Compound  Symmetry  System  Theory  Calculated band gap E$_g$ [eV]
RuCd$_2$  I4/mcm  keeping the RuSn$_2$ lattice  GAM  0.00
gallium niobate  I-4  uniaxial [110] strain of +2%, laterally clamped  DD-RSH-CAM  9.38